First-principles data

compound & space group & system & theory & result & lab value \\
\hline
NaLiH2S2 & Pm & - & DFT-r2SCAN & calculated minimum direct band gap 3.855 eV & - \\
C6H10Cl4N4Pt & P-1 & at 1.5 GPa & HISS & calculated minimum direct band gap 4.862 eV & - \\
chalcopyrite LiInTe$_2$ & I$\bar{4}$2d & - & GLLB-SC & calculated minimum direct band gap 2.622 eV & band gap 1.46 eV (chalcopyrite) \\
Hf3SnS7Se & P3m1 & - & HSE06+D3(BJ) & calculated minimum direct band gap 2.229 eV; median ħω of optical transitions 5.974 eV & - \\